CaY4AgAlBi (space group P4/mbm) by r²SCAN -> total magnetic moment per atom 0.00 μB/atom
Ba2PdPb (space group P21/m) by PBEsol -> total magnetic moment per atom 0.00 μB/atom
Ga1 Mg1 N4 Sb1 Zn1 (space group Pc, monoclinic) by r2SCAN+rVV10 -> total magnetic moment per atom 0.00 μB/atom
tetragonal Ba₂YCu₃O₆ by r2SCAN+U -> total magnetic moment per atom 0.00 μB/atom
Ge2 Ir2 Ru1 Ti2 (space group R3m, rhombohedral) by r²SCAN -> total magnetic moment per atom 0.00 μB/atom
Cs1 Nb1 S4 Sc2 (space group P2/c, monoclinic) by r2SCAN+rVV10 -> total magnetic moment per atom 0.00 μB/atom
Al1 F6 In1 (space group R3̄, rhombohedral) by r²SCAN -> total magnetic moment per atom 0.00 μB/atom
Dy₂O₂S (dysprosium oxysulfide) (space group P6₃/mmc, hexagonal) by r²SCAN (remark: 4f moments left out) -> total magnetic moment per atom 0.00 μB/atom
Al4 Ir4 Nb1 Pt2 Sb2 Ta5 (space group C222, orthorhombic) by r²SCAN -> total magnetic moment per atom 0.00 μB/atom
Be3 Li1 Na1 O4 (space group I4₁/a, tetragonal) by r²SCAN -> total magnetic moment per atom 0.00 μB/atom
Nb2 S1 (space group P4/nmm, tetragonal) by r2SCAN+D4 -> total magnetic moment per atom 0.00 μB/atom
CaO₂ (calcium dioxide) (space group Pa3̄, cubic) by HSE06 -> total magnetic moment per atom 0.00 μB/atom
KTaW5S12 (space group Pm) by r2SCAN+rVV10 -> total magnetic moment per atom 0.00 μB/atom
Mo1 O6 W1 (space group P2₁/m, monoclinic) by r2SCAN+U+rVV10 -> total magnetic moment per atom 0.00 μB/atom
As2 Bi14 Mg3 Ni5 O48 (space group P2, monoclinic) by r2SCAN+U (remark: the magnetic order is undecided) -> total magnetic moment per atom 0.03 μB/atom
Co3CuGa4 (space group R3) by r2SCAN+rVV10 -> total magnetic moment per atom 0.30 μB/atom